Computed values

We ran transition-state theory on r2SCAN+rVV10 (no better than guessing on published processes) on the initial uptake of tricarbonyl(trimethylenemethane)ruthenium after the inhibitor bis(dimethylamino)dimethylsilane (100 Pa; a layer with a one-molecule gap in each cell wherever it stays, which leaves SiOCH with none) on disordered RuO2 layer on Ru(0001), with 3.8 OH per nm² (a model of ruthenium's native oxide) versus methylated amorphous SiO2 (a model of SiOCH), with 2.8 Si-CH3 and 1.4 OH per nm² (precursor at 10 Pa) (remark: this method missed its lab check on sticking probabilities; first steps on ideal surfaces, not a film's selectivity; one patch of a glass that a learned potential made; the slab may have a lower form; this approach missed its lab check on selectivity; uptake on SiOCH may be too low; uptake on oxidised Ru is rough) and found that its log10 of the uptake rate on oxidised Ru over that on SiOCH at 150 °C is 4.7.
We ran HISS on an O vacancy with added 2 F near the interface of amorphous HfO2 on amorphous In2O3 (1.0 Å into the amorphous HfO2 from interface 1) (remark: one site in one model; not checked against measurements) and found that its binding energy against dissociation into 2 free F atoms (positive = bound), with charge 0 conserved is 11.21 eV.
We ran RPBE//rev-vdW-DF2 on the reaction Ta(NH3)* → Ta(NH2)* + H* on N-terminated ε-TaN(10-11) (remark: the barrier may be too low, as DFT didn't follow the whole path) and found that its Ea from the adsorbed reactant is 0.36 eV.
When the cleavage of the Ge–Si bond by HF in water for the Ge(SiH3)(OH)2-SiH3 cluster model of SiGe (3 further explicit waters, etchant at 1 mol/L, associative path) is calculated with r2SCAN-D4/SMD//B3LYP-D4 (remark: this method missed its lab check; in ωB97M-V/SMD it lies below a neighboring minimum, so is no barrier from that side), the ΔG‡(TS1) relative to separated reactants (Ge–F formation + 2 H transfers, 25 °C) is 34.7 kJ/mol and the Gibbs free energy change at 25 °C from the separated reactants to the third transition state (2 H transfers) is 122.3 kJ/mol.
When an O vacancy in amorphous In-Ga-Zn oxide (In:Ga:Zn = 1:2:1) (171-atom sample no. 8) is calculated with HISS + transition-state theory with r2SCAN prefactors (remark: a learned potential made the glass; not checked against measurements; corrected for the glass's own relaxation), the log₁₀(D / cm² s⁻¹) in charge state +2 at 100 °C is -20.1, the log₁₀(D / cm² s⁻¹) in charge state +2 at 200 °C is -16.1, the log₁₀(D / cm² s⁻¹) in charge state +2 at 300 °C is -13.5 and the log₁₀(D / cm² s⁻¹) in charge state +2 at 400 °C is -11.8.
We ran r2SCAN on HSE06 geometries on arsenic incorporated on the silicon sublattice in beta-Si3N4 (space group P6_3/m) (charge -2, spin 1/2, about C1 symmetry, nucleus: Si with 4 N at 1.71 to 1.77 Å, 3.11 Å from the atom with the most spin) (remark: this charge is never the stable one) and found that its atomic spin population (Voronoi partitioning) is 0.004 electrons.
When H⁺ release from aqueous [VOF2(H2O)3]⁺ to form dissolved [VOF2(OH)(H2O)2] is calculated with ωB97M-V/SMD//B3LYP-D4 with 12 explicit outer waters plus a DLPNO-CCSD(T) correction found without them (remark: the same calculation in ωB97M-V/SMD missed its lab check; the method's mean absolute error on like measurements is 1.9 log units; a species may have a lower form), the −log Ka at 25 °C is 0.4.
When an isolated pair of neutral Co and Pb atoms (lowest electronic state found, spin-unrestricted) is calculated with scalar-relativistic r2SCAN, the number of unpaired electrons (nα − nβ) at r = 1.4 Å is 1, the number of unpaired electrons (nα − nβ) at r = 1.5 Å is 1 and the number of unpaired electrons (nα − nβ) at r = 1.6 Å is 1.
We ran r2SCAN+rVV10 on Mo_3 cluster on the clean NiAl(110) surface (remark: this method missed its lab check; reactions weren't searched for, so a lower one may exist) and found that its energy of the surface-bond-breaking configuration relative to the lowest-energy intact configuration is -0.46 eV.
We ran rev-vdW-DF2 on the band of the bend of OH bonded to Si (mixed with the motion of the slab's own bonds; the higher in wavenumber of 2 such; 3 modes per cell) at the reacting site before the step Mo(CO)6 → Mo(CO)5* + CO on (101) surface of α-cristobalite SiO2 with 4.9 Q³ silanols/nm² (1.6 nm² cell) (remark: such values missed their lab check in r2SCAN+rVV10) and found that its intensity-weighted average harmonic wavenumber is 961 1/cm.
When Si vacancy in NiSi (space group Pnma) is calculated with PBEsol + defect scattering theory (remark: not checked against measurements), the direction-averaged residual resistivity per atomic percent in the dilute limit is 12.3 μΩ cm per at.%.
When an isolated neutral He–Hg atom pair (lowest electronic state found, classical scattering by the repulsive part of the potential, by centre-of-mass energy) is calculated with scalar-relativistic r2SCAN (remark: not checked against measurements), the σMT(E = 100 eV) is 1.86 Å², the σMT(E = 300 eV) is 0.961 Å², the σMT(E = 1000 eV) is 0.416 Å² and the σMT(E = 3000 eV) is 0.166 Å².
When monoclinic HfO2 (space group P21/c) in which aluminum substitutes for 6.25% of the cations, filling one by one consecutive cation layers normal to b of the polar phase, and 1.56% of the oxygen sites are left empty to compensate (stress-free, Hf30Al2O63 cell) is calculated with PBEsol (remark: not checked against measurements), the relative energy with respect to the ferroelectric Pca2_1 phase is -57.7 meV per formula unit.
We ran r2SCAN on r2SCAN+rVV10 geometries on one Xe atom in a-SiCN:H (39 at.% H, Si36N22C28H54) (at one cell's bottleneck, centred 1.57 Å from the nearest atom of the undisturbed glass, closest contact Xe to H 2.81 Å) (remark: not checked against measurements; the glass is a bond-switching model) and found that its activation energy for permeation, from the gas phase to the top of the easiest path through the glass is 0.85 eV and its percolation barrier for diffusion through the glass, measured from the deepest site is 0.88 eV.
We ran ωB97M-V//ωB97X-D3(BJ) on the gas-phase reaction SeS⁻ → Se⁻ + S (remark: not checked against measurements) and found that its 0 K dissociation energy is 3.61 eV.
When aluminum incorporated on the gallium sublattice in cubic GaAs (neutral, 1e20 defects/cm³, 300 K, relaxation-time approximation) is calculated with PBEsol (partly with r2SCAN force constants) + T-matrix and Boltzmann transport (remark: the same calculation in r2SCAN missed its lab check), the cut-off frequency below which phonon modes account for 50% of the lattice heat conduction is 1.5 THz and the MFP at the 50% point of the phonon thermal conductivity accumulation function is 240 nm.